Calculated properties

Zr2GeSiO8 [I-4], +1% biaxial strain in the (100) plane
functional: DFT-PBE
remark: doubtful
mean electron effective mass: 1.49 electron masses

ScSb3Se4Te2 [R3m, no. 160], +1% uniaxial strain along [0001]
functional: PBE+D3(BJ)
remark: doubtful: the gap is so narrow that the bands may be inverted
mean electron effective mass: 0.15 electron masses

Al2InScN4 [P3m1, no. 156], -2.25% biaxial strain in the (11-20) plane
functional: rSCAN
mean electron effective mass: 0.32 electron masses

ordered Hf0.5Zr0.5O2 [Pc, no. 7], +1.6% biaxial strain in the (001) plane
functional: DFT (r2SCAN)
mean electron effective mass: 2.26 electron masses

AlGa2N3 [P3m1, no. 156], +6.75% shear strain between [1-100] and [0001]
functional: GLLB-SC
mean electron effective mass: 0.21 electron masses

ordered Cd0.5Zn0.5Se [P3m1, no. 156]
functional: DFT-PBEsol
mean electron effective mass: 0.07 electron masses

GaAl2Sc3N6 [R3, no. 146]
functional: DFT-PBE
mean electron effective mass: 0.29 electron masses

Pb5Se2Te3 [C2/m], +1% biaxial strain in the (001) plane, other dimensions held
functional: DFT-PBEsol
remark: doubtful
mean electron effective mass: 0.13 electron masses

CsCl-type CsAu [Pm-3m]
functional: PBE+SOC
mean electron effective mass: 0.27 electron masses

ordered Hf0.25Ti0.75O2 [Cm, no. 8]
functional: DFT-PBE
mean electron effective mass: 0.74 electron masses

BaPb3Al2Ta2O12 [I4mm]
functional: DFT (r2SCAN)
remark: doubtful
mean electron effective mass: 0.45 electron masses

titanium orthosilicate [P2, no. 3]
functional: PBEsol+U
remark: doubtful
mean electron effective mass: 6.79 electron masses

B4SbP3 [P-43m, no. 215], +3% biaxial strain in the (110) plane
functional: DFT-PBE
mean electron effective mass: 0.33 electron masses

GeSiO4 [P21], at 8 GPa
functional: DFT (r2SCAN)
mean electron effective mass: 0.49 electron masses

ordered In0.25Al0.75N [P3m1, no. 156]
functional: DFT (LDA)
mean electron effective mass: 0.27 electron masses

Ga2In2SSe3 [P3m1, no. 156], +2% biaxial strain in the (0001) plane, other dimensions held
functional: r2SCAN+D3(BJ)
mean electron effective mass: 0.15 electron masses

ordered In0.75Ga0.25P [Amm2, no. 38], +0.75% biaxial strain in the (001) plane
functional: DFT (LDA)
mean electron effective mass: 0.05 electron masses

AuCNS [P63mc, no. 186]
functional: DFT (LDA)
mean electron effective mass: 0.47 electron masses

Al3Ga3Sc2N8 [Pm, no. 6]
functional: DFT-PBEsol
remark: doubtful
mean electron effective mass: 0.27 electron masses

Ti2SrGeO6 [P4/mmm, no. 123]
functional: DFT (r2SCAN)
remark: doubtful
mean electron effective mass: 0.63 electron masses

Zr2LaKO6 [Imm2, no. 44]
functional: vdW-DF-C09
mean electron effective mass: 1.01 electron masses

Ba2HfPbO6 [P4/mmm], -1.2% uniaxial strain along [001]
functional: DFT-PBEsol
mean electron effective mass: 0.18 electron masses

Ga2InScO6 [R3, no. 146], +4.5% shear strain between [1-100] and [11-20]
functional: DFT-PBE
mean electron effective mass: 0.29 electron masses

BST 50/50 [P4/mmm, no. 123]
functional: DFT (r2SCAN)
mean electron effective mass: 0.62 electron masses

FeScCl6, atomically thin sheet, +1% biaxial strain in its plane
functional: PW91
remark: doubtful
mean electron effective mass: 3.72 electron masses

Fe3ScO6 [R3, no. 146]
functional: DFT-PBE
remark: doubtful
mean electron effective mass: 3.26 electron masses

cubic rubidium cadmium trifluoride, +0.75% shear strain between [001] and [110]
functional: DFT-PBE
mean electron effective mass: 0.43 electron masses

magnesia
functional: DFT (r2SCAN)
mean electron effective mass: 0.37 electron masses

NbLaBa2O6 [C2/m, no. 12]
functional: DFT-PBE
mean electron effective mass: 0.79 electron masses

SrHfSe3 [Pm-3m]
functional: LAK
mean electron effective mass: 0.25 electron masses

Ti2ZrSr3O9 [P-3m1, no. 164], +3% uniaxial strain along [0001], other dimensions held
functional: DFT (LDA)
mean electron effective mass: 0.55 electron masses

AgK2F3 [P-3m1, no. 164]
functional: PBE+U
mean electron effective mass: 0.69 electron masses